Calculated properties

With HSE06+D3(BJ), we obtain for Ge incorporated on the In sublattice (Ge_In) (site 4 of 8) in In4 S1 Se2 Te1 in No. 6 (1 of 16 replaced) a computed HOMO-LUMO energy gap ΔEHL of 0.000 eV.
With HSE06+D3(BJ), we obtain for TiSn2S4Te2 in Cm a computed bandgap of 0.00 eV.
With HSE06 hybrid DFT, we obtain for a neutral C vacancy (next to 3 Nb and 3 Ti) in Ta2Nb2TiC5 in R3m (40-atom cell, from the pure elements) (remark: doubtful: it includes the strain energy of another functional's geometry) a formation energy E_f of 0.65 eV.
Calculations on Ni substituting for Fe in FePd3 in I4/mmm (1 in 8) with DFT (PBEsol) yield a N(E) within ~0.4 eV of EF of 0.984 states/eV per atom, an electron spin polarization in an energy window around EF of -32.24 %, a total spin moment per cell of 29.77 μB and a largest atomic spin magnetic moment of 3.291 μB.
Calculations on Ni1 Sc2 Zn1 in No. 123 with PET-OMat-S (machine-learned potential) yield a volume per atom of 17.3 Å^3/atom.
Calculations on a neutral Zn-site vacancy (V_Zn) (site 1 of 2) in Cd1 Mg1 Te4 Zn2 in No. 6 (32-atom supercell) with r2SCAN meta-GGA yield an average outward displacement of the defect's nearest neighbors of -0.067 Å and a maximum host-atom displacement Δr_max of 0.302 Å.
With HSE06 hybrid DFT, we obtain for Ag3 Cs1 Rb2 Sb2 in No. 166 a bulk elastic modulus of 17 GPa.
Calculations on Cu incorporated on the In sublattice (Cu_In) in D022 Pd3In (1 of 8 replaced) with HSE03 yield a N(E) within ~0.4 eV of EF of 0.412 states/eV per atom.
With r2SCAN meta-GGA, we obtain for the (100) Co1 Ge2 Y1 surface in No. 63 (film thickness 10.2 Å) a N(E) within ~0.2 eV of EF of 0.741 states/eV per atom.
Calculations on Cd1 Pb1 Se2 in No. 160 with HSE06 hybrid DFT yield a computed widest band gap in the vicinity of the Fermi level of 1.696 eV and a computed HOMO-LUMO energy gap ΔEHL of 1.696 eV.
With HSE06 hybrid DFT, we obtain for the (010) Cl1 Cs1 O2 Rb1 surface in No. 8 (film thickness 9.7 Å) (remark: doubtful) a computed bandgap of 0.32 eV.
With DFT (PBEsol), we obtain for a neutral N vacancy in Ta2CN in P-6m2 (36-atom cell) a N(E) within ~0.4 eV of EF of 0.488 states/eV per atom.
Calculations on Al incorporated on the B sublattice (Al_B) (site 1 of 3) in B4 Mo2 Nb1 V1 in No. 38 (1 of 12 replaced) with DFT (PBEsol) yield a N(E) within ~0.4 eV of EF of 0.432 states/eV per atom.
With LAK, we obtain for a neutral In-site vacancy (V_In) in In1 N1 in No. 139 (32-atom supercell at -2.4% equibiaxial strain parallel to (001), In-rich growth conditions) (remark: doubtful: it includes the strain energy of another functional's geometry) a formation energy E_f of 4.08 eV.
Calculations on In incorporated on the Cd sublattice (In_Cd) in Cd1 Cu2 O4 in No. 88 (1 of 4 replaced) with r2SCAN meta-GGA yield a cell parameter a of 5.601 Å, a unit cell dimension c of 9.405 Å, a mean distance between the dopant and its 8 nearest neighbours of 2.316 Å and a volumetric strain based on volume per atom of -1.134 %.
Calculations on P incorporated on the N sublattice (P_N) (next to 2 Mg and 4 Zr) in Mg1 N4 Zr3 in No. 139 (1 of 20 replaced) with HSE06 hybrid DFT yield a N(E) within ~0.4 eV of EF of 0.182 states/eV per atom.
Calculations on the (100) surface of PtNi4Cu4 in I4/mmm (15.2 Å film) with DFT-LDA yield a net magnetization of 0.11 μB per atom.
With MS1, we obtain for Bi substituting for Se in MgZn5S5Se in P3m1 (1 in 4) (remark: doubtful: the moment doesn't fit the electron count, so bands are partly filled on this k-mesh) a computed widest band gap in the vicinity of the Fermi level of 0.566 eV and a computed HOMO-LUMO energy gap ΔEHL of 0.000 eV.
Calculations on the (010) surface of K2CdSbH in P21/m (4.8 Å film) with r2SCAN meta-GGA yield a surface energy per unit area of 0.31 J m⁻².
With r2SCAN meta-GGA, we obtain for ScW5 in C2/m a ΔEf of 0.13 eV/atom.
With HSE06 hybrid DFT, we obtain for Co4 Fe5 Ni1 in No. 83 a computed bandgap of 0.00 eV.
Calculations on the (100) F6 Pb2 Sr1 surface in No. 71 (film thickness 8.3 Å) with HSE06 hybrid DFT yield a surface energy per unit area of 0.30 J m⁻².
With r2SCAN meta-GGA, we obtain for the (110) surface of ScZrNi2 in Fm-3m (4.5 Å film) an average distance from each atom to its closest neighbor of 2.505 Å, a height difference between the highest and lowest nuclei in the film of 2.580 Å and a minimum interatomic distance of 2.501 Å.
Calculations on S8 Sn3 Ta1 in No. 164 with optB88-vdW yield a N(E) within ~0.4 eV of EF of 0.199 states/eV per atom.